1. YSc₄Mg₅ in #123: DFT (r2SCAN) magnetisation 0.015 T, spin polarisation at Fermi level -2 %
2. BaPa₂O₆ in #164: r²SCAN + SOC valence spin splitting 0.00 meV, valence spin splitting coefficient α 0.00 eV Å, conduction spin splitting 0.00 meV, conduction spin splitting coefficient α 0.00 eV Å
3. ScPd₆Cu in #123: DFT (r2SCAN) resistivity times mean free path along worst axis 12.1 ×10⁻¹⁶ Ω m²
4. BaZrCl₆ in #15: r²SCAN+rVV10 energy above hull 0.0 meV/atom, cohesive energy 4.51 eV/atom, density 3.22 g/cm³ [experiment: BaZrCl6 (phase not stated): density = 3.15 g/cm³ (298 K)]
5. Ni2AuSi4 in R-3m: DFT (r2SCAN) reflectance (450 nm) 50 %, reflectance (550 nm) 49 %, reflectance (633 nm) 48 %, reflectance (650 nm) 48 %
6. LiSr₃RhO₆ in #167: DFT (r2SCAN) volume 13.4 Å³/atom
7. Hf₂Mo₄Ga₃C₃ in #15: DFT (r2SCAN) resistivity times mean free path along worst axis 40.4 ×10⁻¹⁶ Ω m²
8. Fr₃RbTe₂O₈ in #164: DFT (r2SCAN) field gradient Vzz (Rb) -2.51 ×10²¹ V/m², field gradient's asymmetry (Rb) 0.00, quadrupole coupling size (Rb) 8.09 MHz, highest NQR line (Rb) 4.04 MHz, field gradient Vzz (Te) -3.55 ×10²¹ V/m², field gradient's asymmetry (Te) 0.00
9. thulium tritelluride in #63: r²SCAN+rVV10 elastic constant (C44) 14.4 GPa, elastic constant (C55) 53.9 GPa, elastic constant (C66) 15.6 GPa
10. Ru₂AgZn₉ in #123: DFT (r2SCAN) interband ε2 (3 eV) 15, interband ε2 (5 eV) 6.9
11. CaBiRh2O6 in R3: hybrid DFT (HSE06) sizes of the largest moments within atomic spheres (Rh) 0.15 μB, sizes of the largest moments within atomic spheres (O) 0.14 μB
12. Rb₂NaOBr in #123: r²SCAN+rVV10 shifted to the HSE06 gap refractive index at long wavelengths 1.68, electronic permittivity 2.83, refractive index at 589 nm 1.76, birefringence at long wavelengths 0.024, birefringence at 589 nm 0.053, onset of direct absorption at 1 per μm 2.29 eV